Calculated properties

## Ti6TaIn5 intermetallic in Cmmm, #65, (010) surface, 13.1 Å thick layer
HSE results
E_vac − EF: 4.37 eV